Simulation summary

DFT-PBEsol run on InAu2Sb [P-1] finished: electronic density of states near the Fermi level (within about 0.4 eV) = 0.407 states/eV per atom, energy relative to the Pm ordering = 2.611 meV atom⁻¹
SevenNet-l3i5 (machine-learned potential) run on Ni5GaSi [P4/mmm] finished: bulk modulus B0 = 171 GPa
DFT (LDA) run on MgO4 [P2/m] (remark: doubtful: it relaxed to a cell whose proportions differ from the given one's by over 8%) finished: lowest ω_opt(Γ) (< 0 if imaginary) = 92.26 cm^-1
hybrid DFT (HSE06) run on Ti3NbC3 [Cmcm] finished: theoretical bandgap = 0.0 eV